First-principles data

RbKAg2Te2 in No. 164, (11-20) slab, slab thickness = 11.8 Å
functional: PBEsol
E_vac − E_VBM: 4.37 eV

Ta2WMo3N4 in P4mm, (110) surface, 6.4 Å film
functional: r2SCAN+SOC
DOS within ~0.2 eV of EF: 0.446 states/eV per atom

Pt3Pd2Cu in No. 164, (10-10) slab, slab thickness = 4.7 Å
functional: r2SCAN
surface energy per unit area: 1.85 J/m2

Nb2Pt2Ag5Pd3 in No. 8
functional: r2SCAN
theoretical density: 12.23 g/cc
average distance from each atom to its closest neighbor: 2.739 Å
lattice parameter a: 8.055 Å
b-axis length: 7.577 Å
c: 6.698 Å
β (conventional cell): 107.6 °

Sc4Sb3AsO12 in No. 160
functional: PBEsol
volume: 14.5 Å3/atom

Ba2NiF6, (0001) thin film, ≈9-Å-thick layer with the outermost Ba substituted by Pb, indices in the ordered crystal's lattice basis
functional: rVV10
largest atomic spin magnetic moment: 1.652 Bohr magnetons

inverse spinel nickel aluminate in No. 74
functional: r2SCAN
largest atomic spin magnetic moment: 1.642 Bohr magnetons

Hf3GeCN in No. 164
functional: r2SCAN+D3(BJ)
DOS within ~0.4 eV of EF: 0.288 states/eV per atom